Calculated properties

With r²SCAN, we obtain for substitutional W on the Al site at the Σ7(321)[$\bar{1}$11] symmetric tilt grain boundary in CsCl-type RuAl (with 3.0 solute atoms per square nanometre) (remark: the solute's site lies off the boundary plane) a minimum W-Ru distance of 2.54 angstrom, a minimum W-Al distance of 2.92 angstrom, a net Bader charge of the W solute atom of 0.87 e and an expansion normal to the boundary relative to the clean boundary of 0.09 angstrom.